PBE0 run on PrRu4P12 (space group Im-3, No. 204) (remark: 4f moments left out) finished: net magnetic moment = 0.0 μB per atom